Computed values

Formula	Space group	Case	Method	Remark	Result
RuAl	Pm-3m	in shear on (110) along [1-10], other stresses relaxed	r²SCAN	this method missed its lab check	theoretical shear strength at the first true-stress peak 20.1 GPa; normalized ideal shear strength τ_max/G 0.218
InP	F-43m	under a constant hydrostatic pressure of 4 GPa, in shear on (111) along [11-2], other stresses relaxed, stress and strain counted from the hydrostatic state	RPBE	not checked against measurements	theoretical shear strength at the first true-stress peak 3.64 GPa; engineering shear strain γm corresponding to the stress maximum 31.5 %
Ga1 N1	P6_3mc	ordered alloy formed by replacing 1 out of every 2 Ga atoms with Sc, wurtzite-derived GaScN2 cell in P3m1, no net charge, (0001) planes fully occupied by scandium, shear loading along [-12-10] on (10-10), relaxed so that only the applied shear stress remains	RPBE	not checked against measurements; earlier instabilities weren't tested	theoretical shear strength at the first true-stress peak 8.16 GPa; engineering shear strain γm corresponding to the stress maximum 21 %; relative change in ideal shear strength τ_max vs. the pure host -56.1 %
O2 Si1	P3_121	α-quartz type, relaxed shear deformation along [2-1-10] on (01-11)	r²SCAN	this method missed its lab check; the indices depend on the axes' setting, which may be turned 180° about c from the usual one	theoretical shear strength at the first true-stress peak 14.1 GPa; normalized ideal shear strength τ_max/G 0.509